Simulation summary

Calculations on Mg$_{2}$ZnP$_{2}$ (11$\bar{2}$0) in P3m1 with the study of adsorption in HSE06+D4 (starting from r2SCAN+rVV10's structures) yield an adsorption energy E$_{ads}$ of CO calculated using HSE06 with the D4 dispersion correction of -0.43 eV. With HSE06, we obtain for Mg4In2N in I41/amd a theoretical band-gap energy of 0.0 eV. Calculations on ordered Ba$_{0.2}$Sr$_{0.8}$O in C2/m with r2SCAN (on a learned potential's structures, which DFT didn't relax again where its forces were small, with any size correction from that potential's own relaxations) (remark: here with no correction for the supercell's size) yield an interstitial H migration barrier along the lowest-energy path of 0.561 eV. With GGA-PBEsol, we obtain for Hf$_{4}$BN$_{2}$ (0 0 1) in Cmcm a work function Φ of 3.7 eV. With a calculation of Ce³⁺'s light (r2SCAN+U ΔSCF and a learned potential's force constants), we obtain for BaMgPF in P4/nmm a linewidth of each of the two Ce(III) emission sub-bands at 300 K of 191 meV. Calculations on X1-LSO with r2SCAN+rVV10 yield a formation enthalpy of -3.7 eV/atom. With r²SCAN, we obtain for Y$_{4}$TiN$_{5}$ in I4/mmm a crystal density of 5.76 g/cm^3, an energy relative to competing phases of 120 meV per atom, a cohesive energy of 6.35 eV/atom and a density of states at the Fermi level of 0.17 per eV per atom. Calculations on Cd3Ga2Te6 in C2 with DD-RSH-CAM with spin-orbit coupling yield a theoretical excess of the smallest direct bandgap over the fundamental bandgap at the DD-RSH-CAM level of 0.00 eV. With r2SCAN+rVV10, we obtain for NbV$_{3}$C$_{2}$ (2 1 1) in Imma a surface formation energy of 3.0 J m⁻². Calculations on chalcopyrite magnesium silicon arsenide (1 0 2) in I$\bar{4}$2d with r²SCAN (remark: on (102), nearest to As and Si) yield a r2SCAN H$_{2}$(g) dissociative chemisorption barrier of 0.453 eV, a dissociation barrier of adsorbed H$_{2}$ (r2SCAN) of 0.56 eV and a r2SCAN saddle-point energy for H$_{2}$ dissociation of 0.45 eV. With r²SCAN, we obtain for Ta$_{3}$Nb$_{2}$B$_{6}$ in Cmmm a formation enthalpy of -0.8 eV/atom. With r²SCAN, we obtain for Ni2N in Pnnm a crystal density of 7.69 g/cm^3, an energy relative to competing phases of 208 meV per atom, a cohesive energy of 4.49 eV/atom and a density of states at the Fermi level of 0.87 per eV per atom. Calculations on an interstitial nickel atom in bismuth sulfide in Pnma with r2SCAN+rVV10, against HSE06's band edges yield a donor ionization energy of 0.52 eV and a deepest defect level measured from the nearest band edge of 0.76 eV. With r²SCAN, we obtain for MgPdCd in P63/mmc an average volume per atom of 17 Å³/atom. Calculations on SmTiCo$_{11}$ (1 2 1) in Imm2 with r²SCAN yield a surface formation energy of 2.2 J m⁻². With r2SCAN+rVV10, we obtain for MgAuIn in P$\bar{6}$2m an average volume per atom of 20 Å³/atom.